Calculated properties

At the r2SCAN+rVV10 level, TlHIBr [R3m, #160] shows a magnitude of the Br quadrupole coupling constant of 338 MHz and a frequency of the uppermost Br NQR line of 169 MHz.
At the DFT (r2SCAN) level, Cr2FeC [Pnma, #62] shows a magnetization of 0.41 T and a DOS spin polarization at E_F of 3 %.
At the DFT (r2SCAN) level, BaPt2As2 [C2/m, #12] shows a real dielectric function ε_1(633 nm) of 6.0 and an imaginary dielectric function ε_2(633 nm) of 16.
At the DFT (r2SCAN) level, Co2RuGa3 [P4/mmm] shows a n(Ga 4p) per atom summed over filled states of 2.2 and a mean energy of the filled gallium 4p states measured from the Fermi level of -4.43 eV.
At the DFT (r2SCAN) level, La2FeGa2Ge4 [I4/mmm] shows a Bader partial charge averaged over La sites of 1.42 e, a Bader partial charge averaged over Fe sites of 0.29 e, a Bader partial charge averaged over Ga sites of -0.24 e and a Bader partial charge averaged over Ge sites of -0.66 e.
At the DFT (r2SCAN) level, K2CeCdO4 [P2/m, #10] shows a main component V_zz of the EFG tensor at Ce of 18.1 ×10²¹ V/m², an EFG asymmetry parameter η at the Ce site of 0.18, a main component V_zz of the EFG tensor at Cd of 6.05 ×10²¹ V/m² and an EFG asymmetry parameter η at the Cd site of 0.35.
At the DFT (r2SCAN) level, TlAg2CuF8 [I-4, #82] shows a m_e* in the ab plane of 34 m₀.
According to DFT (r2SCAN), KPdPu2S4 [Cmcm] has a magnetic moment of 1.13 μB/atom.
At the DFT (r2SCAN) level, CaCu4Al8 [I4/mmm, #139] shows a B_0 of 105 GPa.
At the DFT (r2SCAN) level, BeInAlS4 [I-4] shows a density-of-states mass of conduction electrons of 0.31 m₀, a conduction-band effective DOS at 300 K of 4.3e+18 cm^-3, a gap to the next-higher conduction band of 0.76 eV, an effective hole mass of 3.0 m₀, a valence band DOS mass of 9.2 m₀ and an effective density of states for holes at T = 300 K of 7e+20 cm^-3.
At the hybrid DFT (HSE06) level, KSrY(BO3)2 [P21/m] shows a calculated band gap of 5.69 eV.
At the DFT (r2SCAN) level, La3Ir3Sb4 [I-43d, #220] shows an Ir–Sb nearest-neighbor distance of 2.76 Å and a La–Ir nearest-neighbor distance of 3.06 Å.